titanium trichloride (TiCl3) (C2/m, #12) | r2SCAN+rVV10 | density 2.76 g/cm³ | energy above competing phases 32 meV/atom | cohesive energy 4.17 eV/atom [lab value: TiCl3 (hexagonal): density 2.64 g/cm³ (298 K); TiCl3 (phase not stated): cohesive energy 3.93 eV per atom (heats of formation)]
sodium uranate(V) (NaUO3) (Pnma, #62) | r2SCAN+U | density 7.27 g/cm³ | energy above competing phases -56 meV/atom [lab value: density 7.2 g/cm³ (orthorhombic CaTiO3 type, X-ray density, X-ray powder diffraction)]
NbVO5 (P4/n, #85) | r2SCAN | formation energy -2.71 eV/atom
Os4Be2Si3 (I4/mmm, #139) | r2SCAN | magnetic moment 0.00 μB/atom
Pt2CuSi (Fm-3m) | r2SCAN | magnetic moment 0.00 μB/atom
2H-YCuO2 (P63/mmc, #194) | PBE | magnetic moment 0.00 μB/atom
La2PdIn8 (P4/mmm, #123) | r2SCAN | formation energy -0.58 eV/atom
Rb2Tl5Br7 (Immm, #71) | r2SCAN+rVV10 | volume 39.7 Å³/atom
Tl2PtI6 (P4/mnc, #128), compare: mixture | PBEsol | volume in PBEsol 34.59 Å³ per atom | formation energy in PBEsol -0.367 eV per atom
CeCo2B2N (I4/mmm, #139) | PBE | largest atomic moment 0.30 μB | magnetisation 0.07 T | size of the spin polarisation at Fermi level 50 % | lead of parallel spins over the best other order 2 meV per magnetic atom
LiLaAs (P63/mmc) | PBE | formation energy -1.05 eV/atom
FeScO3 (Pnma, #62) | r2SCAN+U | magnetic moment 0.00 μB/atom
MgAu6Sb (P4/mmm, #123) | r2SCAN | formation energy -0.16 eV/atom
RbKAu2Te2 (P-3m1, #164) | r2SCAN+rVV10 | formation energy -0.74 eV/atom
tantalum carbosulfide (Ta2CS2) (R-3m, #166) | HSE06+D3 | calculated band gap 0.00 eV
TlCdO2Cl (C2/m, #12) | HSE06 | volume 19.1 Å³/atom